the elementary step SiF* + H* → HF* + Si* on CoSi2(111) with Si termination was studied in r²SCAN+rVV10//rev-vdW-DF2 (remark: not checked against measurements), where its reaction energy with each species adsorbed separately equals 2.06 eV.

Within PBEsol on r²SCAN geometries, the (111) coherent twin boundary in cubic gallium(III) arsenide in F-43m (rotation twin, stretched equally by 2% along both in-plane directions) (remark: not checked against measurements) is found to have a planar fault energy of 30.0 mJ/m².

gaseous MoCp2Cl2 (10 Pa in 100 Pa of N2) was studied in unimolecular rate theory on r²SCAN-D4//PBE0-D3(BJ) (remark: the same calculation in ωB97M-V missed its lab check on main-group rates; the fastest channel needs a change of spin, so may be far slower), where its log10(k_max / s⁻¹) for total one-step unimolecular decomposition at 100 °C, with k_max an upper bound equals -10.0, its log10(k_max / s⁻¹) for total one-step unimolecular decomposition at 200 °C, with k_max an upper bound equals -3.2, its log10(k_max / s⁻¹) for total one-step unimolecular decomposition at 300 °C, with k_max an upper bound equals 1.2, its log10(k_max / s⁻¹) for total one-step unimolecular decomposition at 400 °C, with k_max an upper bound equals 4.1 and its T at which k_uni,max = 0.01 s⁻¹ (upper bound, all one-step unimolecular decomposition channels) equals 225 °C.

An unsupported nanowire of diameter 0.61 nm with its axis along [110], made of cubic zirconium mononitride in Fm-3m (8-atom Zr4N4 repeat unit) was studied in r2SCAN (remark: this method missed its lab check on elements' work functions; magnetic here, unlike the bulk, perhaps spuriously), where its work function equals 3.18 eV.

A surface O atom (bonded to Si, and to Zr of the adsorbate; 0.5 Å below the adsorbate-free surface's top heavy atom; one of 3 alike) beside the adsorbed product of the step O-H* + (O)2ZrCl2* → (O)3ZrCl* + HCl (earlier: ZrCl4 binds at O-H and loses Cl as HCl, then the grafted group loses Cl as HCl to another O-H) on non-crystalline SiO2 carrying 4.1 OH per nm² of surface (coverage 0.69 × 10¹⁴ cm⁻²) was studied in HSE06 ΔSCF on r²SCAN+rVV10 geometries (remark: its lab check passed, but had no case like this; one small patch, and a learned potential made the glass; the surface is metastable, as it has a lower form; the product may have lower forms), where its oxygen 1s ionisation energy referred to the adsorbate-free surface's vacuum level after calibration against a single measured line equals 537.31 eV and its ΔBE(O 1s) vs. the substrate peak equals -0.86 eV.

An O atom (bonded to C and Si, and to W of the surface) of intact adsorbed SiMe3(OMe) on pristine W(110) (coverage 0.88 × 10¹⁴ cm⁻²) was studied in PBEsol ΔSCF on r²SCAN+rVV10 geometries (remark: not checked against measurements), where its core-level O 1s binding-energy shift (relative to O bonded to C and Si in gaseous SiMe3(OMe), after adding the adsorbate-free surface's work function) equals 0.28 eV.

Within CCSD(T)//ωB97X-D3(BJ), dissociative electron attachment to gas-phase ZrF producing Zr⁻ and F (remark: not checked against measurements; a ground state's spin is unsure; an atom's spin-orbit lowering may be too small) is found to have a thermochemical threshold at 0 K of 6.12 eV.

A Fe dopant on an In site (Fe_In) in cubic In3AlAs4 in P-43m (atomically ordered alloy) was studied in r²SCAN+rVV10 with HSE06 band edges (remark: spin-orbit coupling matters here, and is left out; less sure for a partly filled d or f shell; this method missed its lab check), where its (-1/0) acceptor level above the valence band equals 0.80 eV and its (-1/0) acceptor level below the conduction band equals 0.23 eV.

Within optB88-vdW//rev-vdW-DF2, CO adsorbed on Al-terminated theta-CuAl2(001) (remark: the same calculation in rev-vdW-DF2 missed its lab check) is found to have a surface binding energy of the adsorbate, Eb (negative if bound) of -0.87 eV and an E_form (ref. CH4(g), H2O(g), H2(g)) of 1.76 eV.

Within HSE06 on r²SCAN+rVV10 geometries, polar orthorhombic (Pca21) Hf0.5Zr0.5O2 with Ti on 6.25% of the cation sites (clamped to the polar phase's (001) plane at -1% biaxial strain, in its own lowest orientation, one quasi-random Hf15Zr15Ti2O64 cell) (remark: not checked against measurements) is found to have a calculated band gap (counting any defect levels) of 4.71 eV.

The initial uptake of (1-ethyl-1,4-cyclohexadiene)(ethylbenzene)ruthenium after the inhibitor 3-hexyne (100 Pa; a full layer wherever it stays) on uncovered Ru(0001) compared with a SiOCH surrogate, methylated amorphous SiO2 carrying 2.8 Si-bound CH3 and 1.4 OH per nm² (gas-phase precursor at a pressure of 10 Pa) was studied in transition-state theory on r²SCAN+rVV10 (no better than guessing on published processes) (remark: this method missed its lab check on sticking probabilities; first steps on ideal surfaces, not a film's selectivity; one patch of a glass that a learned potential made; the limits are for a further step that takes 1 s or no time; the slab may have a lower form; this approach missed its lab check on selectivity; uptake on Ru(0001) is rough; uptake on SiOCH may be too low), where its lower bound on log10 of the ratio of uptake rates, Ru(0001) to SiOCH, at 150 °C equals -78.2, its lower bound on log10 of the ratio of uptake rates, Ru(0001) to SiOCH, at 250 °C equals -62.9, its lower bound on log10 of the ratio of uptake rates, Ru(0001) to SiOCH, at 350 °C equals -52.4, its upper estimate of log10 of the uptake rate on Ru(0001) relative to SiOCH at 150 °C equals -76.2, its upper estimate of log10 of the uptake rate on Ru(0001) relative to SiOCH at 250 °C equals -58.7 and its upper estimate of log10 of the uptake rate on Ru(0001) relative to SiOCH at 350 °C equals -47.6.

Within rev-vdW-DF2, single Sb atom on S-deficient freestanding monolayer 1H-TaS2, one S atom removed from the top surface (at the top of the penetration barrier) is found to have a Hirshfeld atomic spin moment, Sb of 0.00 μ_B and a total magnetization of 0 μ_B.